Computed values

BaSr$_{2}$SbN (P6$_{3}$/mmc, No. 194), (10-10)-oriented surface by DFT-r2SCAN → surface energy 0.7 J/m^2
KW$_{3}$S$_{3}$ (P6$_{3}$/m, No. 176) by r2SCAN, from the optical spectrum → plasma frequency of the conduction electrons 1.94 eV
MgAl$_{3}$ (P3m1, No. 156) by anisotropic Eliashberg theory in r2SCAN → anisotropic Eliashberg Tc with the r2SCAN functional (incl. SOC correction, if any) 1.3 K
Zn$_{3}$Ge$_{2}$As$_{4}$P$_{2}$H$_{4}$ (I-42d, No. 122) by r2SCANh → calculated energy band gap 1.9 eV
Ag2Pb2Te2S (R-3m) by DFT-HSE06 → calculated minimum direct band gap 1.14 eV
CsRbCa2H6 (Fm-3m), temperature: 600, bands: hse06, doping: 21 by Boltzmann transport with scattering in proportion to the density of states (r2SCAN's bands fitted to HSE06's, with spin-orbit coupling) → S (n-type, 10²¹ cm⁻³, 600 K, 1/τ ∝ DOS) -32 μV K⁻¹, thermoelectric power for 10²¹ holes/cm³ at 600 K assuming a relaxation time inversely proportional to the density of states 112 μV K⁻¹
HfSnSe$_{3}$ (Pnma, No. 62) by DFT-HSE06 → calculated energy band gap 1.3 eV
Cs$_{2}$LiBiO$_{3}$ (P2$_{1}$3, No. 198) by DFT-HSE06 → magnetization M 0.0 μ_B/atom
Ti$_{2}$Nb$_{3}$B$_{2}$ (Pmmn, No. 59) by PBEsol with the coupling to phonons → γ 26.26 mJ/(mol K²)
NiCuGaAl (F-43m, No. 216) by DFT-r2SCAN → magnetization M 0.0 μ_B/atom
CsInTe$_{2}$ (I-4m2, No. 119) by DFT-r2SCAN → density 5.12 g cm⁻³, energy relative to the most stable decomposition products 53 meV per atom, cohesive energy 2.79 eV atom⁻¹
GaHf$_{4}$Ge$_{3}$Te$_{4}$ (P-42m, No. 111) by phonons alone in r2SCAN, at 300 K → mean free path of conduction electrons at room temperature with the r2SCAN meta-GGA 14.8 nm
pseudobrookite Fe$_{2}$TiO$_{5}$ by derived from displacements and Berry phases for the dielectric response (r2SCAN+U) → average frequency ω$_{avg}$ of the polar lattice vibrations 265 cm-1
Ta$_{3}$Se$_{2}$ (I4/mmm, No. 139) by DFT-PBEsol → calculated energy band gap 0.0 eV
BaGe$_{2}$As$_{2}$ (P4$_{2}$mc, No. 105) by DFT-HSE06 → magnetization M 0.0 μ_B/atom
Gd3W2P3N12 (Ia-3d) by DFT-HSE06 → calculated energy band gap 1.2 eV
BeSiAs$_{2}$ (P-42c, No. 112) by DFT-r2SCAN → formation enthalpy -0.3 eV atom⁻¹
Sc17Ti18N36 (I-4m2), wavelength: 633, thickness: 10 by DFT-r2SCAN → lowest principal plasma energy 2.63 eV, ω$_{p}$,mid/ω$_{p}$,max (principal values) 1, transparency bandwidth above the lowest plasmon energy 0.00 eV, reflectance at 633 nm 11 %, −ε$_{1}$/ε$_{2}$ at 633 nm 0.00, L* 50
NaCa2AlSe4 (Pmn21) by DFT-r2SCAN (remark: without LO-TO splitting) → highest-frequency Γ mode without LO–TO splitting 358 cm-1
B$_{2}$NOF$_{7}$ (P1, No. 1) by r2SCAN+rVV10 → density 2.38 g cm⁻³, energy relative to the most stable decomposition products -15 meV per atom, cohesive energy 4.82 eV atom⁻¹
MgTe$_{9}$ (C2, No. 5), temperature: 600, bands: hse06, carriers: holes, doping: 19 by perturbation theory (r2SCAN) → high-frequency dielectric constant used as input to AMSET 23.9
MgAs$_{2}$Te$_{2}$Se$_{2}$ (R-3m, No. 166) by vdW-DF-cx → mean atomic volume 25 Å^3/atom
Hf$_{2}$Zr$_{2}$Os$_{2}$PdPtSb$_{4}$ (Pmm2, No. 25), gap: G0W0, wavelength: 365, period: 100, width: 30, height: 150 by Meep, on r2SCAN with the gap of G₀W₀@r2SCAN → polarization extinction ratio (PER) of the wire grid at 365 nm 52.5 dB, transmission of the wire grid at 365 nm 58 %
TlCu$_{2}$TaTe$_{4}$ (C2, No. 5) by r2SCAN+rVV10 → modulus of elasticity 29 GPa